DFT results

We ran RPBE on r²SCAN geometries on a tantalum-for-iridium substitution in IrO2 [No. 136] (rich limits set by the pure elements or spontaneous vacancies, ignoring other compounds) (remark: not checked against measurements) and found that its Ta impurity formation energy in the Ir-rich limit, referenced to bulk Ta is -5.94 eV and its Ta impurity formation energy in the O-rich limit, referenced to bulk Ta is -7.76 eV.